At the harmonic transition-state theory on r²SCAN+rVV10//rev-vdW-DF2 level, the reaction MoI4* → MoI3* + I* on Mo(110) precovered with 7.1 CH3 per nm² (1.12 nm² cell) (remark: the same calculation in rev-vdW-DF2 missed its lab check on clean surfaces' barriers; the layer rearranges into a higher form than its reference, and a lower one may exist; may be too fast, as any rise to the separated fragments isn't counted) shows a log10 of the reactive sticking coefficient at 300 °C, neglecting site blocking by the layer of -0.5.